Computed values

With G0W0@ωB97X-D3(BJ)//ωB97X-D3(BJ), we obtain for gaseous GeCl3(Me-amd) (name: trichloro(N,N'-dimethylacetamidinato)germane) (remark: not checked against measurements) a binding energy of occupied level 26, counted from the highest, with levels of like energy grouped of 27.6 eV and a binding energy of occupied level 27, counted from the highest, with levels of like energy grouped of 30.6 eV.

Calculations on gaseous InCl2(hfac) (name: dichloro(hexafluoroacetylacetonato)indium) with G0W0@ωB97X-D3(BJ)//ωB97X-D3(BJ) (remark: not checked against measurements) yield a binding energy of occupied level 26, counted from the highest, with levels of like energy grouped of 25.2 eV, a binding energy of occupied level 27, counted from the highest, with levels of like energy grouped of 26.2 eV, a binding energy of occupied level 28, counted from the highest, with levels of like energy grouped of 26.4 eV, a binding energy of occupied level 29, counted from the highest, with levels of like energy grouped of 26.5 eV, a binding energy of occupied level 30, counted from the highest, with levels of like energy grouped of 26.6 eV and a binding energy of occupied level 31, counted from the highest, with levels of like energy grouped of 33.8 eV.